We ran LAK on r2SCAN geometries on an O atom (bonded to 1 In, 1 Ga and 2 Zn; 3.57 Å from the defect) at interstitial H (charge +1; as a hydroxyl; nearest metals Zn at 2.4 Å, Zn at 2.5 Å, In at 2.7 Å, Ga at 2.7 Å and Zn at 2.8 Å) in amorphous phase of InGaZnO₄ (3 K/ps quench) (remark: such values missed their lab check; a learned potential made the glass; includes a lasting rearrangement of the glass) and found that its oxygen-17 quadrupolar coupling C_Q is 1.15 MHz.